At the HSE level, the (11-20) surface of TlCrOsO6 (P312) (10.2 Å film) shows an electron affinity of 6.14 eV.